Task: estimate the PET-OMat-S (machine-learned potential) result for the (010) surface of Mg2Au3Ag3 in Immm (9.6 Å film).
Answer: surface energy per unit area 0.68 J/m^2

Q: What does r2SCAN give for Br substituting for Se in rock-salt PbSe in Fm-3m (1 in 16)?
A: The substitution energy E_sub is 0.15 eV.

Q: What does HSEsol give for a copper-for-nickel substitution in ZrFeNi4 in F-43m (substituted fraction x = 1/16)?
A: The density of states within about 0.4 eV of the Fermi energy is 0.485 states/eV per atom, the spin polarisation of the electronic states near the Fermi level is -25.89 %, the total spin moment per cell is 17.94 Bohr magnetons and the largest on-site spin moment is 3.367 Bohr magnetons.

Task: estimate the WC result for NbRu2Al in Fm-3m.
Answer: density of states within about 0.4 eV of the Fermi energy 0.118 states/eV per atom

Q: What does HSE06 give for the (101) surface of BaSr4Zn in P4/mmm (11.6 Å film)?
A: The density of states within about 0.2 eV of the Fermi energy is 1.143 states/eV per atom.

Q: What does SevenNet-0 (machine-learned potential) give for a neutral Bi vacancy in RbMgBi in P4/nmm (24-atom cell, from the pure elements)?
A: The E_form is 1.55 eV.

Q: What does LDA give for the (010) surface of In3Al2PSb4 in Cm (thickness t = 6.6 Å) (remark: doubtful: it includes the strain energy of another functional's geometry)?
A: The surface energy per unit area is 0.64 J/m^2.

Task: estimate the HSE06 result for the (110) surface of Cs2LuAgF6 in Fm-3m (thickness t = 9.7 Å).
Answer: calculated E_g 4.34 eV

Task: estimate the HSE06 result for neutral nitrogen in an interstitial position in PtAu15 in P-6m2 (Au-rich limit, 32-atom supercell) (remark: doubtful: it includes the strain energy of another functional's geometry).
Answer: E_form 4.35 eV

Task: estimate the PET-MAD-S 1.6 (machine-learned potential) result for PbFAt in P4/nmm (remark: doubtful: it includes the strain energy of another functional's geometry).
Answer: heat of formation -1.69 eV/atom

Task: estimate the PBEsol result for the (11-20) surface of Fe3Co3Ni in R3m (thickness t = 3.7 Å).
Answer: total magnetic moment per atom 2.06 μB per atom

Q: What does rev-vdW-DF2 give for K3F2Br in Immm (remark: doubtful)?
A: The hole effective mass m_h* harmonically averaged over directions is 1.536 mₑ.

Q: What does PBEsol give for VCr2Fe6 in Immm (remark: doubtful)?
A: The density of states within about 0.4 eV of the Fermi energy is 0.951 states/eV per atom, the spin polarisation of the electronic states near the Fermi level is 8.34 % and the largest on-site spin moment is 2.091 Bohr magnetons.

Task: estimate the r2SCAN result for a neutral missing niobium atom in Ta2NbVN4 in Pmm2 (32-atom host supercell, chemical potentials taken from the elemental phases).
Answer: E_form 4.21 eV

Q: What does r2SCAN give for the (100) surface of YScInN3 in P4/nmm (thickness t = 9.9 Å)?
A: The E_vac − E_CBM is 3.08 eV.

Task: estimate the r2SCAN result for a neutral Ga vacancy (next to 3 Ag and 9 Ga) in AgGa3Al in P63mc (40-atom cell).
Answer: density of states within about 0.4 eV of the Fermi energy 0.331 states/eV per atom

Q: What does HSE06 give for a zirconium-for-tungsten substitution (site 2 of 2) in HfW3C4 in P-1 (substituted fraction x = 1/12) (remark: doubtful: it includes the strain energy of another functional's geometry)?
A: The substitution energy E_sub is -3.23 eV.

Q: What does SevenNet-l3i5 (machine-learned potential) give for In2BSb3 in I-4m2?
A: The heat of formation is 0.22 eV/atom.

Q: What does r2SCAN+rVV10 give for Pb substituting for Ga (site 1 of 2) in InGaAlP3 in Pm (1 in 4) (remark: doubtful)?
A: The total spin moment per cell is 0.259 Bohr magnetons and the largest on-site spin moment is 0.037 Bohr magnetons.

Task: estimate the PBEsol result for a silver-for-nickel substitution (12-fold site) in Ca3Ni7B2 in C2/m (substituted fraction x = 1/21).
Answer: density of states within about 0.4 eV of the Fermi energy 0.393 states/eV per atom

Task: estimate the PBEsol+DMFT result for Y2VIr2Rh in C2/m.
Answer: calculated E_g 0.00 eV

Task: estimate the PBEsol result for a germanium-for-aluminum substitution (next to 4 Al, 4 Nb and 4 Ti) in Ti3NbMoAl3 in P4mm (substituted fraction x = 1/12).
Answer: density of states within about 0.4 eV of the Fermi energy 0.914 states/eV per atom

Task: estimate the PBEsol result for the (010) surface of YIr2B2 in Fddd (thickness t = 6.9 Å).
Answer: vacuum work function 4.73 eV

Task: estimate the r2SCAN result for an aluminum-for-lithium substitution (site 1 of 3) in Li7TaO6 in R3 (substituted fraction x = 1/14).
Answer: total spin moment per cell 2 Bohr magnetons